First-principles data

1. Sr2Ge3S8 in #12: B3LYP calculated lowest direct band-gap energy E_dir 1.874 eV
2. Ag3P11 in #8: HSE06 calculated lowest direct band-gap energy E_dir 1.903 eV
3. BaScAgSe3 in P21/m, +1.6% biaxial strain in the (001) plane: SCAN0 calculated lowest direct band-gap energy E_dir 2.586 eV
4. Sr2Cu2O5 in #55, +2.4% uniaxial strain along [100], other dimensions held: HSE06 (remark: doubtful) calculated lowest direct band-gap energy E_dir 0.781 eV